Simulation summary

hexagonal PtRe (space group P6̄m2, hexagonal) by r²SCAN → net magnetization 0.00 μB per atom
HoAsO4 (space group I41/amd) by HSE06 (remark: 4f moments left out) → net magnetization 0.00 μB per atom
YBi2I3 (space group P31m) by r2SCAN+rVV10 → net magnetization 0.00 μB per atom
SrHg4O5 (space group I4/m) by r²SCAN → net magnetization 0.00 μB per atom